Computed values

transition-state theory on HSE06-D3(BJ)//r2SCAN+rVV10 gives the reaction O-H* + HfCp(NMe2)3 → O-Hf(C5H5)(NMe2)2* + HNMe2 (HfCp(NMe2)3 = (cyclopentadienyl)tris(dimethylamido)hafnium) at a full inhibitor layer of methanesulfonic acid (bound by MeSO3H + OH* → CH3SO3* + H2O; 4.2 per nm²) on amorphous HfO2 surface bearing 6.7 OH groups per nm² (cell footprint 1.19 nm², gas pressure set to 10 Pa) (remark: not checked against measurements; a higher saddle may lie on the way; an unconfirmed saddle; one patch of a glass that a learned potential made; with estimated vibrations) a log10(k/s⁻¹) from the adsorbed state at 250 °C of -18.1.

transition-state theory on rev-vdW-DF2//r2SCAN+rVV10 gives the reaction C6H11* + H2 → C6H12 + H* at a full inhibitor layer of 3-hexyne (bound by hexyne + H* → C6H11*; 2.8 per nm²) on Cu2O(100) with 5.6 bridging OH per nm² (a model of copper's native oxide) (1.43 nm² cell, gas at 10 Pa) (remark: r2SCAN+rVV10 missed its lab check on layers' densities and losses; a spin crossing wasn't calculated; with estimated vibrations) a log10(k/s⁻¹) from the adsorbed state at 250 °C of -6.7.

transition-state theory on ωB97M-V//r2SCAN+rVV10 gives the reaction N-H* + Ru(tmm)(CO)3 → N-Ru(CO)3(tmm·H)* (Ru(tmm)(CO)3 = tricarbonyl(trimethylenemethane)ruthenium) at a full inhibitor layer of butyltrihydroxysilane (bound by Si(nBu)(OH)3 + NH2* → SiC4H11O3* + NH3; 3.4 per nm²) on amorphous Si3N4 with surface densities of 4.3 NH2 and 4.3 NH per nm² (cell footprint 1.16 nm², gas pressure set to 10 Pa) (remark: not checked against measurements; from a constrained structure, not a true saddle; its edge-sharing tetrahedra may be unusually reactive; one patch of a glass that a learned potential made; the slab has a lower form; with estimated vibrations) a log10(k/s⁻¹) from the adsorbed state at 250 °C of -30.0.

transition-state theory on optB88-vdW//r2SCAN+rVV10 predicts that the reaction ZrCl4 → ZrCl3* + Cl* at a full inhibitor layer of butanethiol (bound by BuSH → C4H9S* + ½ H2; 5.6 per nm²) on clean (100) surface of TiN (cell footprint 1.78 nm², gas pressure set to 10 Pa) (remark: not checked against measurements; from a constrained structure, not a true saddle; other bonds change too; the inhibitors move aside, over an unknown barrier; the reference layer relaxed to a lower form; the top may be a constrained point on the way into the layer; with estimated vibrations) has a log10(k/s⁻¹) from the adsorbed state at 250 °C of -17.1.

transition-state theory on ωB97M-V//r2SCAN+rVV10 predicts that the reaction InMe3 → InC2H6* + CH3* (InMe3 = trimethylindium) on amorphous Al2O3 surface bearing 7.2 OH groups per nm² (cell footprint 1.11 nm², gas pressure set to 10 Pa) (remark: r2SCAN+rVV10 missed its lab check on sticking probabilities; includes a surface proton's move; one patch of a glass that a learned potential made; the slab has a lower form) has a log10(k/s⁻¹) from the adsorbed state at 250 °C of 8.1.

transition-state theory on rev-vdW-DF2//r2SCAN+rVV10 gives the reaction Ru(tmm)(CO)3 → Ru(tmm)(CO)2* + CO (Ru(tmm)(CO)3 = tricarbonyl(trimethylenemethane)ruthenium) at a full inhibitor layer of acetic acid (bound by AcOH + OH* → C2H3O2* + H2O; 5.7 per nm²) on model of the native oxide film on cobalt, wurtzite CoO(0001) with bridging OH at a surface density of 5.7 nm⁻² (cell footprint 1.40 nm², gas pressure set to 10 Pa) (remark: not checked against measurements; from a constrained structure, not a true saddle; this method nearly closes the oxide's gap; with estimated vibrations) a log10(k/s⁻¹) from the adsorbed state at 250 °C of -38.8.

transition-state theory on rev-vdW-DF2//r2SCAN+rVV10 gives the reaction Ru(C6H6)(chd) → Ru(chd)* + C6H6* (Ru(C6H6)(chd) = (benzene)(1,3-cyclohexadiene)ruthenium) on bare (0001) face of ruthenium (cell footprint 1.01 nm², gas pressure set to 10 Pa) (remark: this method missed its lab check on sticking probabilities; a higher saddle may lie on the way; crowded by its periodic images; the adsorbed molecule has a nearly broken bond; the saddle covers only part of the step; with estimated vibrations) a log10(k/s⁻¹) from the adsorbed state at 250 °C of 5.2.

transition-state theory on HSE06-D3(BJ)//r2SCAN+rVV10 predicts that the reaction RuCp2 → C10H9Ru* + H* (by C-H scission; RuCp2 = bis(cyclopentadienyl)ruthenium) on a-WO3 surface (4.1 OH nm⁻²) representing the native oxide of tungsten (cell footprint 1.46 nm², gas pressure set to 10 Pa) (remark: r2SCAN+rVV10 missed its lab check on sticking probabilities; one patch of a glass that a learned potential made; with estimated vibrations) has a log10(k/s⁻¹) from the adsorbed state at 250 °C of -0.8.

transition-state theory on rev-vdW-DF2//r2SCAN+rVV10 gives the reaction O-H* + Mo(NtBu)2(NMe2)2 → O-Mo(NtBu)2(NMe2)* + HNMe2 (Mo(NtBu)2(NMe2)2 = bis(tert-butylimido)bis(dimethylamido)molybdenum) at a full inhibitor layer of acetic acid (bound by AcOH + OH* → C2H3O2* + H2O; 3.4 per nm²), less one molecule per cell, on amorphous SiO2 surface bearing 4.1 OH groups per nm² (cell footprint 1.45 nm², gas pressure set to 10 Pa) (remark: not checked against measurements; an unconfirmed saddle; one patch of a glass that a learned potential made; the slab has a lower form; with estimated vibrations) a log10(k/s⁻¹) from the adsorbed state at 250 °C of 12.6, a log k_b (base 10, backward reaction, s⁻¹) at 250 °C of 12.4 and a log10 of the reaction probability per impingement at T = 250 °C of -0.5.

transition-state theory on rev-vdW-DF2//r2SCAN+rVV10 predicts that the reaction [C2H6N]* + Hf(NEtMe)4 → NEtMe* + [C2H6N]Hf(NEtMe)3 (Hf(NEtMe)4 = tetrakis(ethylmethylamido)hafnium) at a full inhibitor layer of bis(dimethylamino)dimethylsilane (bound by SiMe2(NMe2)2 → SiC4H12N* + C2H6N*; 1.3 per nm²) on bare (110) face of tungsten (cell footprint 1.48 nm², gas pressure set to 10 Pa) (remark: not checked against measurements; from a constrained structure, not a true saddle; with estimated vibrations) has a log10(k/s⁻¹) from the adsorbed state at 250 °C of -22.2.

transition-state theory on optB88-vdW//r2SCAN+rVV10 predicts that the reaction Hf(NMe2)4 → Hf(NMe2)3* + NMe2* (Hf(NMe2)4 = tetrakis(dimethylamido)hafnium) at a full inhibitor layer of acetylacetone (enol) (bound by Hacac → C5H7O2* + ½ H2; 3.3 per nm²) on bare (110) face of molybdenum (cell footprint 1.54 nm², gas pressure set to 10 Pa) (remark: not checked against measurements; from a constrained structure, not a true saddle; the inhibitors move aside, over an unknown barrier; with estimated vibrations) has a log10(k/s⁻¹) from the adsorbed state at 250 °C of -39.0.

transition-state theory on optB88-vdW//r2SCAN+rVV10 gives the reaction Hf(NEtMe)4 → C12H31HfN4* + H* (by C-H scission; Hf(NEtMe)4 = tetrakis(ethylmethylamido)hafnium) at a full inhibitor layer of acetylacetone (enol) (bound by Hacac → C5H7O2* + ½ H2; 2.7 per nm²) on bare (111) face of copper (cell footprint 1.48 nm², gas pressure set to 10 Pa) (remark: not checked against measurements; the inhibitors move aside, over an unknown barrier; with estimated vibrations) a log10(k/s⁻¹) from the adsorbed state at 250 °C of -2.3.

transition-state theory on optB88-vdW//r2SCAN+rVV10 gives the reaction Cl* + Si2H6 → SiH3* + SiH3Cl on silicon (100) surface, 2×1 dimer reconstruction, with one chlorine atom on each dimer atom (cell footprint 1.18 nm², gas pressure set to 10 Pa) (remark: r2SCAN+rVV10 missed its lab check on sticking probabilities; a higher saddle may lie on the way; a lower, reacted state exists; the saddle covers only part of the step; with estimated vibrations) a log10(k/s⁻¹) from the adsorbed state at 250 °C of -11.0.

transition-state theory on optB88-vdW//r2SCAN+rVV10 gives the reaction O-H* + MoO2Cl2 → O-MoO2Cl* + HCl at a full inhibitor layer of aniline (bound by aniline + OH* → C6H6N* + H2O; 2.7 per nm²), less one molecule per cell, on amorphous TiO2 with 4.1 OH per nm² (1.46 nm² cell, gas at 10 Pa) (remark: not checked against measurements; one patch of a glass that a learned potential made; with estimated vibrations) a log10(k/s⁻¹) from the adsorbed state at 400 °C of 6.3.

transition-state theory on rev-vdW-DF2//r2SCAN+rVV10 gives the reaction Ru(tmm)(CO)3 → Ru(tmm)(CO)2* + CO (Ru(tmm)(CO)3 = tricarbonyl(trimethylenemethane)ruthenium) at a full inhibitor layer of butanethiol (bound by BuSH + OH* → C4H9S* + H2O; 3.0 per nm²), less one molecule per cell, on hydroxylated monoclinic ZrO2(-111) facet bearing 4.5 bridging OH groups per square nanometer (cell footprint 1.33 nm², gas pressure set to 10 Pa) (remark: not checked against measurements; from a constrained structure, not a true saddle; the constraint may raise the top; with estimated vibrations) a log10(k/s⁻¹) from the adsorbed state at 250 °C of -6.8.

transition-state theory on ωB97M-V//r2SCAN+rVV10 predicts that the reaction Ru(tmm)(CO)2* + H2 → Ru(tmm)(CO)(H2)* + CO on AlN(0001), with NH2 on three in four of the top Al atoms and NH3 on the rest, carrying the product of Ru(tmm)(CO)3 → Ru(tmm)(CO)2* + CO (cell footprint 1.00 nm², gas pressure set to 10 Pa) (remark: not checked against measurements; the adsorbed and transition states count from slightly different forms of the surface; the polar slab has an unscreened field; the precursor's own reaction is doubtful; the reference surface relaxed to a lower form; with estimated vibrations) has a log10(k/s⁻¹) from the adsorbed state at 250 °C of -10.4.

transition-state theory on HSE06-D3(BJ)//r2SCAN+rVV10 predicts that the reaction O-H* + Hf(MeCp)2Me(OMe) → O-Hf(MeCp)2Me* + MeOH (Hf(MeCp)2Me(OMe) = methoxo(methyl)bis(methylcyclopentadienyl)hafnium) on amorphous Ta2O5 surface bearing 4.7 OH groups per nm² (cell footprint 1.27 nm², gas pressure set to 10 Pa) (remark: r2SCAN+rVV10 missed its lab check on sticking probabilities; one patch of a glass that a learned potential made; the adsorbed molecule has a nearly broken bond; the slab has a lower form; with estimated vibrations) has a log10(k/s⁻¹) from the adsorbed state at 250 °C of 6.9.